the reaction N2* → 2 N* on Mo(111) / harmonic transition-state theory on optB88-vdW//rev-vdW-DF2 (remark: the same calculation in rev-vdW-DF2 missed its lab check on barriers) / log10 of the rate constant of the forward reaction in s⁻¹ at 200 °C 11.7 / log10 of the rate constant of the forward reaction in s⁻¹ at 300 °C 11.9 / log10 of the rate constant of the forward reaction in s⁻¹ at 400 °C 12.1 / log10 of the reverse reaction rate per site in s⁻¹ at unit coverages and 300 °C -3.7 / base-10 logarithm of the reactive sticking coefficient at 300 °C 0.0
loss of one I atom from adsorbed SiI3 to the surface, forming SiI2* and I*, on Si-terminated NiSi2(111) / harmonic transition-state theory on RPBE//rev-vdW-DF2 (remark: an earlier saddle may be higher; no saddle was found on the path; a reactant or product has no intact minimum) / log10 of the rate constant of the forward reaction in s⁻¹ at 200 °C 10.5 / log10 of the rate constant of the forward reaction in s⁻¹ at 300 °C 11.1 / log10 of the rate constant of the forward reaction in s⁻¹ at 400 °C 11.6
reaction Ru(Me-amd)(CO)* → Ru(Me-amd)* + CO* on Ru(0001), Me-amd: N,N'-dimethylacetamidinate / harmonic transition-state theory on rev-vdW-DF2 (remark: this method missed its lab check on barriers; close to its periodic image, so may depend on the cell's size) / log10 of the rate constant of the forward reaction in s⁻¹ at 200 °C 9.6 / log10 of the rate constant of the forward reaction in s⁻¹ at 300 °C 10.1 / log10 of the rate constant of the forward reaction in s⁻¹ at 400 °C 10.5 / log10 of the reverse reaction rate per site in s⁻¹ at unit coverages and 300 °C 12.5
SiH3OC(CF3)(CHC(CF3)(O))(a) → SiH2OC(CF3)(CHC(CF3)(O))(a) + H(a) on iridium(211) / harmonic transition-state theory on rev-vdW-DF2 (remark: this method missed its lab check on barriers; it probably has a faster way to split; the saddle is mainly another motion than the bond's breaking) / log10 of the rate constant of the forward reaction in s⁻¹ at 200 °C 12.1 / log10 of the rate constant of the forward reaction in s⁻¹ at 300 °C 12.2 / log10 of the rate constant of the forward reaction in s⁻¹ at 400 °C 12.2 / base-10 logarithm of the reactive sticking coefficient at 300 °C 0.0
decomposition H2O* → OH* + H* over MnP-structured RhSi (011), Si termination, axes b < a < c / harmonic transition-state theory on rev-vdW-DF2 (remark: this method missed its lab check on barriers) / log10 of the rate constant of the forward reaction in s⁻¹ at 200 °C 10.6 / log10 of the rate constant of the forward reaction in s⁻¹ at 300 °C 10.9 / log10 of the rate constant of the forward reaction in s⁻¹ at 400 °C 11.1 / log10 of the reverse reaction rate per site in s⁻¹ at unit coverages and 300 °C 3.0 / base-10 logarithm of the reactive sticking coefficient at 300 °C -0.1
the reaction Al(CH3)2ClI* → Al(CH3)2Cl* + I* on Al-terminated θ-CuAl2(001) precovered with 8.2 Cl per nm², 1.46 nm² cell / harmonic transition-state theory on optB88-vdW//rev-vdW-DF2 (remark: the same calculation in rev-vdW-DF2 missed its lab check on clean surfaces' barriers; the surface itself rearranges; the layer rearranges into a higher form than its reference, and a lower one may exist; only an estimate, as no saddle converged) / log10 of the rate constant of the forward reaction in s⁻¹ at 200 °C 9.1 / log10 of the rate constant of the forward reaction in s⁻¹ at 300 °C 9.8 / log10 of the rate constant of the forward reaction in s⁻¹ at 400 °C 10.4 / log10 of the reverse reaction rate per site in s⁻¹ at unit coverages and 300 °C 9.1
the reaction TiCl* + H* → Ti* + HCl* on N/Ti-terminated TiN(100) / harmonic transition-state theory on RPBE//rev-vdW-DF2 (remark: the saddle is only one stage's, and another may be higher; freeing the products takes more than this barrier; DFT didn't follow the whole path; a reactant or product has no intact minimum) / log₁₀(k_1/s⁻¹), forward step, per site with θ = 1 for each adsorbed reactant, T = 200 °C -7.6 / log₁₀(k_1/s⁻¹), forward step, per site with θ = 1 for each adsorbed reactant, T = 300 °C -3.8 / log₁₀(k_1/s⁻¹), forward step, per site with θ = 1 for each adsorbed reactant, T = 400 °C -1.1
reaction CoCl* → Co* + Cl* on Co/Si-terminated CoSi(100) precovered with 15.4 Si per nm², 1.17 nm² cell / harmonic transition-state theory on rev-vdW-DF2 (remark: this method missed its lab check on clean surfaces' barriers; the surface itself rearranges; the layer rearranges into a higher form than its reference, and a lower one may exist) / log10 of the rate constant of the forward reaction in s⁻¹ at 200 °C 11.9 / log10 of the rate constant of the forward reaction in s⁻¹ at 300 °C 12.0 / log10 of the rate constant of the forward reaction in s⁻¹ at 400 °C 12.1 / log10 of the reverse reaction rate per site in s⁻¹ at unit coverages and 300 °C 1.2
the reaction Al(N(CH3)2)* → Al* + N(CH3)2* on Al/Co-terminated CoAl(110) / harmonic transition-state theory on RPBE//rev-vdW-DF2 / log10 of the rate constant of the forward reaction in s⁻¹ at 200 °C -7.2 / log10 of the rate constant of the forward reaction in s⁻¹ at 300 °C -4.0 / log10 of the rate constant of the forward reaction in s⁻¹ at 400 °C -1.7 / log10 of the reverse reaction rate per site in s⁻¹ at unit coverages and 300 °C 9.0
Ti(CH3CH(CH3)O)* → Ti* + CH3CH(CH3)O* on the Al-terminated Al3Ti(110) surface / harmonic transition-state theory on optB88-vdW//rev-vdW-DF2 (remark: the same calculation in rev-vdW-DF2 missed its lab check on barriers; the program warned about an electronic state) / log10 of the rate constant of the forward reaction in s⁻¹ at 200 °C 2.6 / log10 of the rate constant of the forward reaction in s⁻¹ at 300 °C 4.3 / log10 of the rate constant of the forward reaction in s⁻¹ at 400 °C 5.5 / log10 of the reverse reaction rate per site in s⁻¹ at unit coverages and 300 °C 10.0
CCO* → CO* + C* on Co(0001) / harmonic transition-state theory on rev-vdW-DF2 (remark: this method missed its lab check on barriers) / log10 of the rate constant of the forward reaction in s⁻¹ at 200 °C 6.0 / log10 of the rate constant of the forward reaction in s⁻¹ at 300 °C 7.2 / log10 of the rate constant of the forward reaction in s⁻¹ at 400 °C 8.0 / log10 of the reverse reaction rate per site in s⁻¹ at unit coverages and 300 °C 5.2
reaction cyclo[CCHCHCHCH]* → CHCHCHCHC* on Ni/Si-terminated NiSi(010) (axes b < a < c) / harmonic transition-state theory on RPBE//rev-vdW-DF2 / log10 of the rate constant of the forward reaction in s⁻¹ at 200 °C -3.9 / log10 of the rate constant of the forward reaction in s⁻¹ at 300 °C -1.1 / log10 of the rate constant of the forward reaction in s⁻¹ at 400 °C 0.9